Calculated properties

* MgCp2 adsorbed on bare θ-TaN(0001), ending in Ta, coverage 1.12 × 10¹⁴ cm⁻², molecular state: rev-vdW-DF2 (remark: partly dissociated, with a bond stretched by over 18%; the surface is metastable, as it has a lower form; at best metastable, as a reacted form is lower in r2SCAN+rVV10) minimum Mg-Ta distance between adsorbate Mg and surface Ta 2.87 angstrom
* InGaZnO₄ (amorphous, low density, 5.53 g/cm³), O atom (bonded to 1 In and 2 Ga; 3.46 Å from the defect) at an O vacancy holding one H (charge +1; as H on metal; the missing O was bonded to 2 In and 1 Zn; nearest metals In at 2.1 Å, In at 2.1 Å, Zn at 2.7 Å, Zn at 3.6 Å and Zn at 3.6 Å): HSE06 on r2SCAN geometries (remark: such values missed their lab check; a learned potential made the glass) ¹⁷O QCC (C_Q) 5.85 MHz
* the reaction H2* → 2 H* on Ru(0001) precovered with 7.9 H per nm², 1.02 nm² cell: rev-vdW-DF2 (remark: this method missed its lab check on clean surfaces' barriers) activation barrier relative to the adsorbed reactant 0.14 eV, transition-state energy relative to the separately adsorbed products 0.80 eV, TS energy vs. gas-phase reactant -0.39 eV, transition-state destabilization relative to the clean surface, both energies referenced to the gas (positive = less stable) 0.10 eV
* near-interfacial H_i defect in the Al₂O₃-on-4H-SiC(0001) structure, 5.2 Å into the 4H-SiC from interface 1, the Si face, (0001), of 4H-SiC against Al2O3, bonded to 1 C + 1 Si at charge +1, bonded to 4 Si at charge -1: HSE06 (remark: one site in one model) integrated spin density in charge state 0 1 μB, IAO charge on the hydrogen atom (q = 0) -0.01 e, largest Hirshfeld-projected spin on any one atom, an H atom, charge state 0 0.23 μB
* reaction Ir(C2H4)2(acac)* + O* → Ir(CH3C(O)CC(CH3)O)(C2H4)2* + OH* on Ir(111), acac: acetylacetonate: harmonic transition-state theory on r2SCAN+rVV10//rev-vdW-DF2 (remark: the same calculation in rev-vdW-DF2 missed its lab check on barriers; the barrier may be too low, as DFT didn't follow the whole path) log10 of the forward reaction rate per site in s⁻¹ at unit coverages and 200 °C -1.5, log10 of the forward reaction rate per site in s⁻¹ at unit coverages and 300 °C 1.2, log10 of the forward reaction rate per site in s⁻¹ at unit coverages and 400 °C 3.0, base-10 logarithm of the per-site reverse rate constant in s⁻¹ at 300 °C and unit coverages -1.7
* wurtzite AlN with Sc on 27.1% of the cation sites, (0001) film at +1% biaxial strain, one quasi-random Al35Sc13N48 cell: r2SCAN+rVV10 mass density 3.341 g/cm3, effective polar phonon frequency normal to the c axis 613 1/cm, ω_eff,∥ of the polar phonons (∥ c) 496 1/cm
* hexagonal TiBaSe₃, structure optimized with r2SCAN: r2SCAN+SOC + Boltzmann transport with a constant mean free path (remark: not checked against measurements; without dispersion, so weakly bound layers or chains may lie too far apart) transverse orbital magnetoresistance Δρ/ρ at Bλ = 100 T nm (averaged over three axes) 3.0 %, transverse orbital magnetoresistance Δρ/ρ at Bλ = 1000 T nm (averaged over three axes) 72 %, longitudinal orbital MR ratio [ρ(B) − ρ(0)]/ρ(0) at Bℓ = 100 T nm, three-axis mean 0.81 %, longitudinal orbital MR ratio [ρ(B) − ρ(0)]/ρ(0) at Bℓ = 1000 T nm, three-axis mean 11 %
* a-SiO₂ with a surface OH coverage of 4.1 per nm², isopropoxodimethylaluminium adsorbed on a full inhibitor layer of bis(dimethylamino)dimethylsilane (bound by SiMe2(NMe2)2 + H* → SiC4H12N* + C2H7N; 2.1 per nm²), less one molecule per cell,, lateral cell area 1.45 nm², under 10 Pa of gas: transition-state theory on r2SCAN+rVV10 (remark: not checked against measurements; one patch of a glass that a learned potential made; the reference layer relaxed to a lower form; the slab has a lower form; with estimated vibrations) lg θ_eq for molecular adsorption at 250 °C, with no reactions considered -0.2
* wurtzite GaN in P63mc, B on Ga's site next to a vacancy of Ga, charge -3, atom: N with 1 B at 1.50 Å and 2 Ga at 1.90 Å, 1.5 Å from the defect: r2SCAN ΔSCF (remark: such values missed their lab check) change in nitrogen 1s binding energy from its perfect-crystal value -2.22 eV, initial-state N 1s binding-energy shift with respect to the pristine crystal -2.40 eV, final-state contribution to the N 1s core-level shift relative to the perfect crystal 0.18 eV
* S substituting for Si at the coincidence interface of B20 CoSi(001) with Ta-terminated WC-type TaN(0001), solute coverage 1 atom per 1.54 nm², 8:21 coincidence cell, 0° rotation, TaN strained -0.5% and -1.5%: RPBE (remark: the same calculation in r2SCAN missed its lab check; an idealized interface, with no sites tried inside the TaN; the interface was relaxed in a higher electronic state; the host has moments that may be an artifact; the conductor would break within itself first) effect of solute on work of separation, per solute atom, Rice-Wang (positive = cohesion-enhancing, negative = embrittling), CoSi-side fracture surface carrying the solute -0.63 eV
* GaP in F-43m, coherent twin boundary on (111), a rotation twin: LDA on r2SCAN geometries electron potential-energy step across the fault, towards the cation face -0.010 eV
* gas-phase dissociative electron attachment e⁻ + GeF4(NHMe2) → GeF3(NHMe2) + F⁻: B2GP-PLYP-D3(BJ)//ωB97X-D3(BJ) (remark: not checked against measurements) thermochemical threshold E_th(0 K) 1.98 eV
* reaction MoCp(NO)* → Mo(NO)* + (Cp)* on Mo(321): harmonic transition-state theory on rev-vdW-DF2 (remark: this method missed its lab check on barriers; a ligand is bound by another atom than usual; DFT didn't follow the whole path) base-10 logarithm of the per-site reverse rate constant in s⁻¹ at 300 °C and unit coverages 2.4
* α-AlF₃(011̄2), six-coordinated site, ligand transfer F* + CCl4 → Cl* + CFCl3, which hands Cl to a top Al atom (originally bonded to 6 F), 1.92 nm² surface cell: r2SCAN+rVV10 (remark: the saddle may be that of another motion) Bader charge of the reacting Al atom at the transition state 2.65 e, Bader charge of the reacting F atom at the transition state -0.88 e, Bader charge of the reacting C atom at the transition state 0.52 e, Bader charge of the reacting Cl atom at the transition state -0.24 e
* the gas-phase ion-pair formation e⁻ + BH2(SiH3) → BH(SiH3)⁺ + H⁻ + e⁻: ωB97M-V//ωB97X-D3(BJ) (remark: not checked against measurements) thermochemical threshold E_th(0 K) 11.02 eV
* XeF2 adsorbed on Si(100)-(2×1), with one OH and one H on each dimer, and every OH on the same side of the row, coverage 0.85 per nm², intact: r2SCAN+rVV10 (remark: at best metastable, as a reacted form is lower in r2SCAN+rVV10) surface preparation energy (distortion to the adsorption geometry) 0.04 eV, E(adsorbate in adsorbed geometry) − E(relaxed free adsorbate) 0.02 eV, interaction energy between the deformed adsorbate and the deformed surface -0.52 eV, ΔE_c,nl on adsorption (nonlocal dispersion term) -0.19 eV, adsorption-induced change in zero-point energy 0.02 eV, highest adsorbate harmonic frequency 528 1/cm
* intermediate in the aqueous oxidation of the Ge-H bond of Ge(OH)3-H by H2O2, 3 further explicit waters, etchant at 1 mol/L, multistep oxidation; at this point: adduct: B3LYP-D4/C-PCM Ge–H_LG distance (LG: leaving group) 1.540 angstrom
* aqueous cleavage of the Hf-O bond of Hf(OH)3-OY(OH)2(H2O) (a cluster model of doped or mixed HfO2) by HF with H3O⁺, with 3 extra waters treated explicitly, 1 mol L⁻¹ preassembled etchant, metal first coordinates the incoming group: LC-ωPBE-D3(BJ)/SMD//B3LYP-D4 (remark: this method missed its lab check; the metal has fewer neighbors than in many solids, so may react far more easily than its film; the metal may hold too few waters; ωB97M-V's barriers on metals are below measured ones; forms with a further bridge, which can be much lower, were left out) Gibbs free energy barrier at 25 °C (largest rise from the reactants or any preceding minimum) 43.3 kJ mol⁻¹, per-bond log10 TST rate (rate in s⁻¹) for 1 M preassociated etchant at T = 25 °C 5.2
* an isolated pair of neutral Fe and As atoms, lowest electronic state found, head-on collision, by centre-of-mass energy: scalar-relativistic PBE0 (remark: not checked against measurements) distance of closest approach at 1 eV 1.741 angstrom, distance of closest approach at 3 eV 1.645 angstrom, distance of closest approach at 10 eV 1.463 angstrom, distance of closest approach at 30 eV 1.253 angstrom, distance of closest approach at 100 eV 1.002 angstrom, distance of closest approach at 300 eV 0.780 angstrom
* Zr at the coincidence interface of Cu(111) with two sheets of graphene, one solute atom per 0.66 nm², matched at 12:13 surface cells, rotated by 16.1°, graphene strained by -1.5% and -1.5%: RPBE+D4 (remark: the same calculation in r2SCAN missed its lab check; an idealized interface, with no sites tried inside the graphene) W_sep(with solute) − W_sep(clean) per solute atom (Rice-Wang, solute on the graphene fracture surface) 4.14 eV
* amorphous multicomponent oxide with In, Ga and Zn cations in a mole ratio of 3:1:2, metal with a share of the trapped electrons at an O vacancy (charge 0): LAK on r2SCAN geometries (remark: such values missed their lab check; a learned potential made the glass; some sites include a lasting rearrangement of the glass) arithmetic mean of the unsigned ⁷¹Ga quadrupole couplings C_Q (eQV_zz/h) at 5 such gallium sites 14.3 MHz, smallest magnitude of the ⁷¹Ga quadrupole coupling constant C_Q over 5 sites where the metal is Ga 11.1 MHz, greatest absolute value of e²qQ/h (C_Q) for ⁷¹Ga among 5 such sites occupied by gallium 20.8 MHz, std. dev. (1σ) of abs(C_Q) for ⁷¹Ga over 5 sites where the atom is Ga 4.3 MHz
* Ge: PBEsol (partly with r2SCAN force constants) + Boltzmann transport (3- and 4-phonon scattering) (remark: the host's gap nearly or wholly closes in this functional; only informally compared with measurements) lattice thermal conductivity κ_pure at room temperature (no phonon-isotope scattering) 55.5 W m⁻¹ K⁻¹
* tetragonal (P42/nmc) HfO2 with Ca on 6.25% of the cation sites and compensating vacancies on 3.12% of the O sites, stress-free, one quasi-random Hf30Ca2O62 cell: r²SCAN (remark: not checked against measurements; the tetragonal cell is distorted, and is tetragonal only on average) calculated band-gap energy (counting any defect levels) 4.75 eV
* third transition state in the aqueous cleavage of the Si-O bond of Si(OH)3-OSiF3 (a cluster model of SiO2) by water (helped by H3PO4), 3 further explicit waters, etchant at 1 mol/L, associative path; at this point: Si-O breaks and H transfer: ωB97M-V/SMD//B3LYP-D4 WBI of the Si–O bond to the leaving group 0.22, intrinsic atomic orbital (IAO) charge on the Si center 1.90 e, net atomic charge of the leaving O from IAO population analysis -1.02 e